First-principles data

non-crystalline InGaZnO4 formed by cooling at 270 kelvin per picosecond, Zn atom (bonded to 5 O; 3.89 Å from the defect) at an O vacancy holding two H (charge 0; as two H on metals; the missing O was bonded to 3 Zn; nearest metals Zn at 1.6 Å, Zn at 2.1 Å, Zn at 2.3 Å, Zn at 3.1 Å and In at 3.7 Å) by DFT-r2SCAN (remark: such values missed their lab check; a learned potential made the glass) -> C_Q(⁶⁷Zn) -9.5 MHz, asymmetry parameter of the nuclear quadrupole interaction 0.63
bond scission of adsorbed RuF2 that gives RuF* and F* on ruthenium (0001) by RPBE//rev-vdW-DF2 -> transition-state energy relative to the adsorbed reactant 0.15 eV
wurtzite GaN alloyed with Be and Hf at 12.5% and 12.5% of the cation sites, respectively, zero stress, one Ga36Be6Hf6N48 special quasirandom structure (SQS) by DFT-r2SCAN (remark: not checked against measurements) -> lattice parameter a 3.202 angstrom, cell length c 5.115 angstrom
amorphous HfO2 with 6.7 OH per nm², reaction AlMe2(OiPr) → AlMe(OiPr)* + Me* (AlMe2(OiPr) = isopropoxodimethylaluminium), 1.19 nm² cell, gas at 10 Pa by transition-state theory on optB88-vdW//r2SCAN+rVV10 (remark: r2SCAN+rVV10 missed its lab check on sticking probabilities; includes a rearrangement of the surface; one patch of a glass that a learned potential made; with estimated vibrations) -> lg(k/s⁻¹) for the reaction starting from the adsorbed state, 250 °C 4.7
clean Cu(111), surface Cu atom (bonded to H and 9 Cu; level with the adsorbate-free surface's top heavy atom; one of 3 alike) beside reacted HI (split into I (on Cu) and H (on Cu)), 1.14 nm⁻² coverage by r2SCAN ΔSCF on r2SCAN+rVV10 geometries (remark: its lab check passed, but had no case like this; other products may be lower) -> Cu 2p3/2 core-level binding energy relative to EF (calibrated against one experimental peak) 932.69 eV, copper 2p3/2 core-electron binding energy shift (ΔCEBE) from the same level in the substrate -0.11 eV, initial-state component of the Cu 2p3/2 binding energy shift with respect to the substrate line -0.14 eV, core-hole screening contribution to the Cu 2p3/2 BE shift relative to the substrate signal 0.03 eV
HfO2/SiO2 on Si(110), Si dangling bond (backed by three Si, a centre of the Pb family) near the interface, 0.7 Å into the Si from interface 1, the upper (110) face of Si against SiO2, total charge 0, reaction: Si• + H2 → Si-H + H by r2SCAN+rVV10 (remark: one path at one site in one model; a doubtful saddle; no saddle lies above both ends; the same calculation in HSE06 missed its lab check) -> forward activation energy 1.03 eV
the gas-phase dissociation Co(C2H4) → Co + C2H4 by r2SCAN-D4//ωB97X-D3(BJ) (remark: not checked against measurements; the double hybrid and the other functionals disagree; a ground state's spin is unsure) -> bond dissociation energy (BDE) at 0 K 1.11 eV
dissociative electron ionisation of an isolated NiOBr molecule giving neutral NiO, Br⁺ and 2 outgoing electrons by PBE0-D3(BJ)//ωB97X-D3(BJ) (remark: not checked against measurements) -> minimum energy thermochemically required for the reaction at 0 K 14.87 eV
amorphous Si3N4 with 4.3 NH2 and 4.3 NH per nm², inhibitor layer of imidazole (bound by imidazole → C3H3N2* + H*, opening a bond of the surface), 1.16 nm² cell by ωB97M-V//r2SCAN+rVV10 (remark: r2SCAN+rVV10 missed its lab check on layers' densities and losses; one patch of a glass that a learned potential made; sensitive to the site; the slab has a lower form; this layer may not form) -> ΔE per molecule added, θ = 0 → 0.9 nm⁻² -1.43 eV
gaseous BaF, name: barium monofluoride by r2SCAN-D4//ωB97X-D3(BJ) (remark: not checked against measurements) -> vertical ionization energy 4.73 eV, adiabatic IE 4.69 eV, vertical electron affinity EA_v 0.62 eV, adiabatic electron affinity EA_ad 0.64 eV, vertical detachment energy (VDE) of the anion 0.66 eV
B in place of one Ti atom in the top plane of the Si/Ti-terminated C54-TiSi2(131) surface, shortest axis a, longest axis c, boron relaxes out of the lattice site by RPBE on rescaled rev-vdW-DF2 geometries (remark: the same calculation in rev-vdW-DF2 missed its lab check on pure metals; metastable, as the impurity lies lower away from the site; reference state: metastable, as the impurity lies lower away from the site) -> impurity segregation energy, E(this site) − E(same site type 4.6 Å deep) -2.03 eV
dried amorphous SiO2, with strained, exposed Si and 1.4 free OH per nm², reaction Mo(CO)6 → Mo(CO)5* + CO, 1.45 nm² cell by r2SCAN+rVV10 (remark: this method missed its lab check on barriers; one patch of a glass that a learned potential made; the slab has a lower form) -> Ea from the adsorbed state 1.31 eV, TS energy relative to separated reactants 0.64 eV
Al(C2H5)Cl adsorbed on the Al/Ni-terminated NiAl(110) surface by rev-vdW-DF2 -> nearest surface Ni distance from adsorbate Al 2.47 angstrom, shortest adsorbate-surface Al-Al bond length 2.84 angstrom, nearest surface Al distance from adsorbate Cl 2.51 angstrom, d_Al–C of the adsorbed species 1.97 angstrom, r_max(C–H), adsorbate-internal bonds 1.11 angstrom, d_C–C of the adsorbed species 1.53 angstrom
amorphous In-Ga-O with In:Ga = 1:5, Ga atom (neighbours O at 1.90, 1.92, 1.94, 1.95 and 2.02 Å; H at 2.07 Å; nearest metal Ga at 2.90 Å; 2.07 Å from the defect) at interstitial H (charge 0; as H on metal; nearest metals Ga at 2.1 Å, Ga at 2.1 Å, Ga at 2.6 Å, Ga at 3.0 Å and Ga at 3.1 Å) by HSE06 on r2SCAN geometries (remark: a learned potential made the glass; this method's Ga and In couplings were 30 to 70% too small in two measured radicals; the isotropic part lacks core polarization; this form is never the stable one in HSE06) -> ⁶⁹Ga isotropic HFC constant -121 MHz, smallest-magnitude principal value of the ⁶⁹Ga hyperfine tensor -105 MHz, principal value of A(⁶⁹Ga) with the second-largest magnitude -128 MHz, largest-magnitude principal value of the ⁶⁹Ga hyperfine tensor -130 MHz
H3O⁺-mediated hydrolytic rupture of the Ti–N bond of the oxidized titanium nitride surface model Ti(OH)3-NHTi(OH)3 in aqueous acid, 3 additional explicit water molecules, 1 M etchant, hydrolysis by ωB97M-V/SMD//B3LYP-D4 (remark: this method missed its lab check; includes the metal's uptake of water; the metal may hold too few waters; forms with a further bridge, which can be much lower, were left out) -> electronic energy of the reactant complex relative to the isolated reactants -128.7 kJ mol⁻¹, transition-state electronic energy for Ti–N bond cleavage relative to separated reactants -86.0 kJ mol⁻¹, Eel(product complex) − Eel(separated reactants) -170.6 kJ mol⁻¹
the aqueous cleavage of the Si-O bond of Si(OH)2-O in the ring Si(OH)2O(SiH2O)2 (a cluster model of strained SiO2) by HF2⁻, 3 further explicit waters, etchant at 1 mol/L, associative path by B3LYP-D4/C-PCM (remark: this method missed its lab check) -> Gibbs free energy rise ΔG (25 °C, between the two barrier-defining points of ωB97M-V) 46.2 kJ mol⁻¹
ordered Hf0.5Zr0.5O2 in P-1, Mg interstitial defect (Mg_i), ordered phase of the alloy by r2SCAN with HSE06 band edges (remark: the carriers may be the host's own; a lower state may be missing; such peaks were too low in GaN) -> luminescence peak if a centre of charge +1 captures a hole radiatively 3.64 eV
h-BN in P6_3/mmc, vacancy–H defect pair (V_B–H_i), at the measured lattice, charge -1, spin 1/2, about C2v symmetry, nucleus: B with 3 N at 1.41 to 1.48 Å, 1.41 Å from the atom with the most spin, mean of 2 alike by r2SCAN on HSE06 geometries (remark: in a test radical the isotropic part was over 25% off the all-electron value) -> isotropic component of the boron-11 hyperfine interaction 5.28 MHz, dipolar hyperfine coupling T of ¹¹B (A∥ = a_iso + 2T) 5.19 MHz
gaseous AlMe(NH2), name: amido(methyl)aluminium by ωB97M-V//ωB97X-D3(BJ) -> energy of the optimised cation relative to the vertically ionised molecule -0.92 eV, ΔE_relax (anion, neutral geometry → anion geometry) -0.26 eV
clean Si(001)-(2×1) with a single substitutional Ga in the top layer, at the nearest equivalent site not directly bonded to the reaction site, reaction SiH2Cl2(g) → SiHCl2* + H* (dissociative adsorption) at the two atoms of one dimer (bare Si and bare Si), in-plane supercell area 2.36 nm² by r2SCAN+rVV10 -> length of the newly formed Si-Si bond in the product 2.32 angstrom, new H-Si bond length in the product 1.49 angstrom
amorphous In-Ga-O with In:Ga = 3:1, O atom (bonded to 3 In and 1 Ga; 2.98 Å from the defect) at an O vacancy holding one H (charge +1; as H on metal; the missing O was bonded to 1 In and 2 Ga; nearest metals Ga at 1.7 Å, In at 2.2 Å, Ga at 2.4 Å, Ga at 2.7 Å and Ga at 3.5 Å) by HSE06 on r2SCAN geometries (remark: such values missed their lab check; a learned potential made the glass) -> ¹⁷O C_Q 3.43 MHz
gas-phase reaction Si(NMe2)3(dmp) → Si(NMe2)3 + dmp, dmp: 3-dimethylaminopropyl by a collision-limit estimate on ωB97M-V//PBE0-D3(BJ) (remark: not checked against measurements) -> maximum possible log10 k∞ at 200 °C, k∞ in s⁻¹ -20.6, maximum possible log10 k∞ at 300 °C, k∞ in s⁻¹ -13.1, maximum possible log10 k∞ at 400 °C, k∞ in s⁻¹ -7.9
gaseous OsMe4⁻, anion of: tetramethylosmium by ωB97M-V//ωB97X-D3(BJ) -> ground-state spin multiplicity (2S + 1) 2
amorphous Ga2O3, O atom (bonded to 3 Ga; 2.61 Å from the defect) at an O vacancy holding one H (charge -1; as H on metal; the missing O was bonded to 3 Ga; nearest metals Ga at 1.7 Å, Ga at 1.8 Å, Ga at 2.5 Å, Ga at 3.0 Å and Ga at 3.7 Å) by LAK on r2SCAN geometries (remark: such values missed their lab check; a learned potential made the glass; metals trap two of the electrons, and in HSE06 such forms are almost never as stable as charge +1; the sign means little, as η is near 1) -> ¹⁷O C_Q 2.83 MHz